Task: estimate the DFT-r2SCAN result for Rb2TaSbO6 (space group Fm-3m).
Answer: enthalpy of formation -2.24 eV atom⁻¹

Task: estimate the DFT-r2SCAN result for fcc ScH2.
Answer: density 2.89 g/cc, energy relative to the most stable decomposition products -33 meV per atom and electronic density of states at the Fermi level N(E_F) 0.22 per eV per atom
When it is measured, the density is 2.851 g/cm³ (X-ray).

Q: What does DFT-r2SCAN give for CsCl-type LaZn?
A: The net magnetic moment μ is 0.00 μB per atom.

Task: estimate the DFT-HSE06 result for Rb2Po2O5 (space group P21/c).
Answer: theoretical E_g 2.07 eV